formula; symmetry; method; volume [Å³ per atom]
Tm2YFe13B2; P6/mmm; GGA-PBE; 13.2